Task: estimate the transition-state theory on optB88-vdW//r2SCAN+rVV10 result for Mo(CO)6 adsorbed on a full inhibitor layer of 1,3-dimethylimidazol-2-ylidene (bound by IMe + H* → C5H9N2*; 0.7 per nm²) on amorphous SiO2 with 4.1 OH per nm² (1.45 nm² cell, gas at 10 Pa) (remark: not checked against measurements; one patch of a glass that a learned potential made; the slab has a lower form; with estimated vibrations).
Answer: log10 θ_eq of the intact molecule at 250 °C, neglecting reactions -6.3

Task: estimate the transition-state theory on r2SCAN+rVV10 result for (3-aminopropyl)triethoxysilane adsorbed on amorphous Si3N4 with 4.3 NH2 and 4.3 NH per nm² (1.16 nm² cell, gas at 10 Pa) (remark: not checked against measurements; crowded by its periodic images; one patch of a glass that a learned potential made; the slab has a lower form).
Answer: log10 θ_eq of the intact molecule at 250 °C, neglecting reactions -4.5